First-principles data

* rutile germanium(IV) oxide, H at an interstitial site paired with a N dopant on an O site (H_i–N_O), charge +1, spin 1/2, about Cs symmetry, nucleus: Ge with 5 O at 1.82 to 2.05 Å and 1 N at 1.90 Å, 1.9 Å from the atom with the most spin, mean of 2 alike: PBEsol on HSE06 geometries (remark: the isotropic part lacks core polarization) ⁷³Ge Fermi contact hyperfine interaction 19.4 MHz, ⁷³Ge anisotropic hf coupling A_aniso (A∥ = A_iso + 2A_aniso) 0.35 MHz
* bare Si(100), with buckled dimers (p(2×2)), surface Si atom (bonded to 3 Si, and to N of the adsorbate; 0.4 Å below the adsorbate-free surface's top heavy atom; one of 2 alike) beside intact adsorbed SiH2(NMe2)2, coverage 0.85 per nm²: r2SCAN+rVV10 (remark: partly dissociated, with a bond stretched by over 18%) minimum bond distance r_min(Si–Si) 2.34 angstrom, maximum bond distance r_max(Si–Si) 2.38 angstrom, Si(surface)-N(adsorbate) bond distance 1.87 angstrom
* HfO2 on (110)-oriented GaAs, model's only Hf atom bonded to five O and two As in the amorphous HfO2 in a stack: PBEsol on HSE06 geometries (remark: atoms' shifts narrowly missed their lab check; one small model of the interface; the frozen core made Hf's shifts 21% too large in test molecules) initial-state Hf 4f core-level shift relative to the mean line inside amorphous HfO2 0.17 eV
* gas-phase reaction Y(OSiMe3)3 → Y(OSiMe3)2 + OSiMe3: a collision-limit estimate on CCSD(T)//PBE0-D3(BJ) (remark: not checked against measurements) upper-bound log10 k(p→∞) at 200 °C, with k in s⁻¹ -42.5, upper-bound log10 k(p→∞) at 300 °C, with k in s⁻¹ -31.9, upper-bound log10 k(p→∞) at 400 °C, with k in s⁻¹ -24.4
* baddeleyite-type hafnium(IV) oxide, O interstitial paired with a Si dopant on a Hf site (O_i–Si_Hf), charge +1, spin 1/2, about C1 symmetry, nucleus: O with 1 O at 1.32 Å and 2 Hf at 2.20 to 2.53 Å, 1.32 Å from the atom with the most spin: HSE p-orbital spin population in the atom's PAW sphere 0.277 electrons
* SrTiO3 (strontium titanium trioxide) in Pm-3m, cubic perovskite-type, shear loading on the (110)[001] system, other σij = 0: r²SCAN (remark: not checked against measurements; in r2SCAN the structure is unstable, or nearly so, even before it's strained; another distortion may set in much earlier; earlier instabilities weren't tested) γ_eng at τ_peak 42 %
* amorphous ternary oxide containing gallium and zinc in a mole ratio of 1 to 2, O atom (neighbours Zn at 1.91 Å (which has 4 O), Zn at 2.01 Å (3 O), Zn at 2.05 Å (4 O), Zn at 2.19 Å (4 O); 3.65 Å from the defect) at an O vacancy holding one H (charge 0; as H on metal; the missing O was bonded to 2 Ga and 2 Zn; nearest metals Ga at 1.8 Å, Zn at 2.6 Å, Zn at 2.8 Å, Zn at 3.3 Å and Ga at 3.4 Å): r²SCAN (remark: a learned potential made the glass; this form is never the stable one in HSE06) site-projected s spin magnetisation (PAW sphere) 0.005 electrons, p-orbital spin population in the atom's PAW sphere 0.072 electrons
* ring opening of adsorbed cyclo[CH(O)CHCHCHCH] to CHCHCHCHCHO* on Co(0001): RPBE//rev-vdW-DF2 barrier height from the adsorbed reactant to the transition state 0.52 eV